Calculated properties

## initially bare Cu(111), then modified (added O: 4.6 per nm²), recoil ejection of Cu from the surface, kick along the outward normal to the Cu atom, which has 9 Cu-Cu and 1 Cu-O bonds to the surface and lies 1.10 Å below the highest atom, 0.66 nm² cell at 0 K, one trajectory after a recoil of 6.947 eV
r²SCAN molecular dynamics results
maximum restoring force on the Cu atom: 2.06 eV/Å
Cu height change z − z_0 at the peak restoring force: 0.50 angstrom
emission angle with respect to the normal at the moment the copper escapes the surface: 39 °
parallel kinetic energy E_∥ of Cu on clearing the surface: 0.22 eV
substrate kinetic energy as the copper atom escapes from the surface: 0.45 eV
greatest atomic displacement in the substrate at the instant the recoiling Cu escapes: 0.85 angstrom